DFT results

Task: estimate the r2SCAN result for La2Fe3 (P-3m1, No. 164).
Answer: density of states within about 0.2 eV of the Fermi energy 0.849 states/eV per atom, degree of spin polarisation around E_F -26.42 % and maximum site-projected spin moment 2.195 μ_B

Task: estimate the LDA result for an IrRh(010) slab (Pmmn, No. 59) (11.4-Å-thick slab).
Answer: density of states within about 0.2 eV of the Fermi energy 1.136 states/eV per atom

Q: What does r2SCAN+SOC give for a Ba3Sr2Pd(010) slab (Immm, No. 71) (9.3-Å-thick slab)?
A: The density of states within about 0.2 eV of the Fermi energy is 1.077 states/eV per atom.

Task: estimate the PBEsol result for an YPdBC(100) slab (P4/nmm, No. 129) (9.3-Å-thick slab).
Answer: density of states within about 0.2 eV of the Fermi energy 0.233 states/eV per atom